Calculated properties

Crystal	Symmetry	Functional	Remark	Enthalpy of formation [eV per atom]
Gd2HfRh5B2	P4/mbm, No. 127	PBE+U	-	-0.8
La2NiZnSb4	P-4m2, No. 115	AM05	doubtful: it includes the strain energy of another functional's geometry	-0.7